According to DD-PBE0, amorphous InGaSnO with metal composition In:Ga:Sn = 4:1:1 in atomic ratio (remark: a learned potential made the glass; not checked against measurements; larger cells give narrower gaps) has a theoretical band gap counting localized tail states as band states of 2.90 eV. According to DD-PBE0, amorphous InGaZnO with metal composition In:Ga:Zn = 3:2:1 in atomic ratio (remark: a learned potential made the glass; larger cells give narrower gaps) has a theoretical band gap counting localized tail states as band states of 3.27 eV. At the DD-RSH-CAM (Thomas-Fermi range) level, amorphous In2O3 (remark: a learned potential made the glass; this method's gaps are too wide, to judge by measurements; larger cells give narrower gaps) shows a theoretical band gap counting localized tail states as band states of 3.32 eV. At the DFT-HSE06 level, amorphous In-Si-O (In:Si = 5:1) (remark: a learned potential made the glass; not checked against measurements; this method's gaps are too narrow, to judge by measurements on In-Ga-Zn oxides; larger cells give narrower gaps) shows a theoretical band gap counting localized tail states as band states of 2.38 eV. According to G₀W₀@r2SCAN, amorphous InGaZnO4 of low density (4.75 g/cm³) (remark: a learned potential made the glass; larger cells give narrower gaps) has a theoretical band gap counting localized tail states as band states of 3.23 eV. At the DD-PBE0 on r2SCAN+rVV10 cells level, a-WO3 (remark: a learned potential made the glass) shows a theoretical E_LUMO − E_HOMO, including tail states of 4.81 eV. According to DFT-HSE06, amorphous In-Sn-O (In:Sn = 9:1) (remark: a learned potential made the glass; not checked against measurements; this method's gaps are too narrow, to judge by measurements on In-Ga-Zn oxides; larger cells give narrower gaps) has a theoretical band gap counting localized tail states as band states of 1.94 eV. At the DD-PBE0 on r2SCAN+rVV10 cells level, hydrogenated amorphous silicon carbonitride (SiCN:H) with 39% H (remark: the glass is a bond-switching model) shows a theoretical E_LUMO − E_HOMO, including tail states of 5.89 eV. According to r2SCAN on r2SCAN+rVV10 cells, a-GeS2 (remark: a learned potential made the glass) has a theoretical E_LUMO − E_HOMO, including tail states of 1.77 eV. At the DD-RSH-CAM (Thomas-Fermi range) level, amorphous Ga-Zn-O (Ga:Zn = 1:1) (remark: a learned potential made the glass; this method's gaps are too wide, to judge by measurements; larger cells give narrower gaps) shows a theoretical band gap counting localized tail states as band states of 5.03 eV. At the G₀W₀@r2SCAN level, amorphous InGaZnO with metal composition In:Ga:Zn = 4:1:1 in atomic ratio (remark: a learned potential made the glass; larger cells give narrower gaps) shows a theoretical band gap counting localized tail states as band states of 2.52 eV. At the HISS level, amorphous InGaZnO with metal composition In:Ga:Zn = 1:4:1 in atomic ratio (remark: a learned potential made the glass; larger cells give narrower gaps) shows a theoretical band gap counting localized tail states as band states of 3.92 eV.